Computed values

DFT (PBEsol) predicts that In_3 cluster on the clean RuO$_{2}$(110) surface (unreacted adsorbed state) (remark: the same calculation in r2SCAN+rVV10 missed its lab check; the slab's magnetism may be an artefact) has a flat-lying to heaped or upright conversion energy of 0.88 eV.
DFT (PBEsol) gives Pd_2 cluster on α-cristobalite SiO$_{2}$(101) functionalized with F at 4.9 per nm² (unreacted adsorbed state) (remark: the same calculation in r2SCAN+rVV10 missed its lab check) a flat-lying to heaped or upright conversion energy of 0.67 eV.
rev-vdW-DF2 gives Bi_4 cluster on the clean GaAs(110) surface (unreacted adsorbed state) (remark: the same calculation in r2SCAN+rVV10 missed its lab check) a flat-lying to heaped or upright conversion energy of 0.64 eV.
r2SCAN+rVV10 predicts that a supported 4-atom Mn cluster on hydroxylated m-HfO$_{2}$($\bar{1}$11) bearing 2.3 terminal and 2.3 bridging OH groups per square nanometre (unreacted adsorbed state) (remark: this method missed its lab check; rests on an intact structure that is metastable against reacting with the surface) has a flat-lying to heaped or upright conversion energy of 0.09 eV.
DFT (PBEsol) predicts that the clean α-MoO$_{3}$(010) surface with an adsorbed Co_4 cluster (unreacted adsorbed state) (remark: the same calculation in r2SCAN+rVV10 missed its lab check; may include a change of the surface itself; an atom lies within the surface; the flat form isn't level) has a flat-lying to heaped or upright conversion energy of 0.28 eV.
DFT (PBEsol) gives a 5-atom Mo cluster on the β-Si$_{3}$N$_{4}$(10$\bar{1}$0) surface terminated by 4.5 NH$_{2}$ and 4.5 NH per nm² (unreacted adsorbed state) (remark: the same calculation in r2SCAN+rVV10 missed its lab check; the flat form isn't level) a flat-lying to heaped or upright conversion energy of -1.82 eV.
RPBE predicts that Bi_3 cluster on the clean NiAl(110) surface (unreacted adsorbed state) (remark: the same calculation in r2SCAN+rVV10 missed its lab check) has a flat-lying to heaped or upright conversion energy of 2.70 eV.
r2SCAN+rVV10 gives Zn_2 cluster on the clean InP(110) surface (unreacted adsorbed state) (remark: this method missed its lab check) a flat-lying to heaped or upright conversion energy of 0.55 eV.
DFT (PBEsol) gives a cluster of 4 Nb atoms on graphene (unreacted adsorbed state) (remark: the same calculation in r2SCAN+rVV10 missed its lab check) a flat-lying to heaped or upright conversion energy of -0.30 eV.
rev-vdW-DF2 gives In_3 cluster on the bare buckled-dimer Ge(100) surface in its p(2×2) cell (unreacted adsorbed state) (remark: the same calculation in r2SCAN+rVV10 missed its lab check; may include a change of the surface itself) a flat-lying to heaped or upright conversion energy of 1.02 eV.
RPBE gives a 6-atom In cluster on W(110), with half a layer of O in threefold hollows (2×1) (unreacted with the surface) (remark: the same calculation in r2SCAN+rVV10 missed its lab check; a larger cell may hold a lower, longer shape; the flat form isn't level) a flat-lying to heaped or upright conversion energy of 0.16 eV.
rev-vdW-DF2 predicts that Pt_6 cluster on 1L-MoSe$_{2}$ (unreacted adsorbed state) (remark: the same calculation in r2SCAN+rVV10 missed its lab check) has a flat-lying to heaped or upright conversion energy of -1.01 eV.
r2SCAN+rVV10 gives the clean m-WO$_{3}$(001) surface with an adsorbed Cu_3 cluster (unreacted adsorbed state) (remark: this method missed its lab check) a flat-lying to heaped or upright conversion energy of 0.80 eV.
r2SCAN+rVV10 gives a 5-atom In cluster on bare Si(100), with buckled dimers (p(2×2)) (unreacted with the surface) (remark: this method missed its lab check; the flat form isn't level) a flat-lying to heaped or upright conversion energy of 0.16 eV.
r2SCAN+rVV10 gives 3-atom Fe cluster on the Cu(100) surface (unreacted adsorbed state) (remark: this method missed its lab check) a flat-lying to heaped or upright conversion energy of 1.37 eV.
DFT (PBEsol) predicts that Zn_6 on 2D hexagonal BN (monolayer) (unreacted adsorbed state) (remark: the same calculation in r2SCAN+rVV10 missed its lab check; a larger cell may hold a lower, longer shape) has a flat-lying to heaped or upright conversion energy of -0.30 eV.
DFT (PBEsol) gives a 5-atom Pd cluster on bare ZrN(100) (unreacted with the surface) (remark: the same calculation in r2SCAN+rVV10 missed its lab check) a flat-lying to heaped or upright conversion energy of -0.93 eV.
r2SCAN+rVV10 gives Rh_5/h-La$_{2}$O$_{3}$(0001) (bare) (unreacted adsorbed state) (remark: this method missed its lab check) a flat-lying to heaped or upright conversion energy of -0.39 eV.
HSE06+D3(BJ)//r2SCAN+rVV10 gives Pd_4 cluster on 1L-MoTe$_{2}$ (unreacted adsorbed state) (remark: the same calculation in r2SCAN+rVV10 missed its lab check; rests on an intact structure that is metastable against reacting with the surface) a flat-lying to heaped or upright conversion energy of 0.28 eV.
r2SCAN+rVV10 predicts that a 5-atom Mn cluster on TiN(111), with a full layer of O in the places of the next N (unreacted with the surface) (remark: this method missed its lab check; an idealized termination) has a flat-lying to heaped or upright conversion energy of 0.17 eV.
rev-vdW-DF2 predicts that Fe cluster with 3 atoms on a free-standing MoS$_{2}$ single layer containing V_S at one in 16 top S sites (unreacted adsorbed state) (remark: the same calculation in r2SCAN+rVV10 missed its lab check; rests on an intact structure that is metastable against reacting with the surface) has a flat-lying to heaped or upright conversion energy of 0.64 eV.
r2SCAN+rVV10 predicts that Zn_2 on ML 1T-HfS$_{2}$ (unreacted adsorbed state) (remark: this method missed its lab check) has a flat-lying to heaped or upright conversion energy of -0.05 eV.